r2SCAN+rVV10 gives a bilayer of H-WSeTe (Se-W-Te from the bottom) on H-WSeTe (Te-W-Se from the bottom) in AbA BaB stacking (bottom-up stacking notation, uppercase anions) (remark: not checked against measurements) a VBM at Γ relative to the vacuum level above of -4.326 eV, a layer-resolved VBM weight (layer 1, numbered bottom to top) of 50 %, a layer-resolved VBM weight (layer 2, numbered bottom to top) of 50 %, an E_CBM(0.55 Γ→K) − E_vac (top side) of -3.299 eV, a layer-projected weight of the conduction band minimum (CBM) on layer 1 from the bottom of 50 % and a layer-projected weight of the conduction band minimum (CBM) on layer 2 from the bottom of 50 %.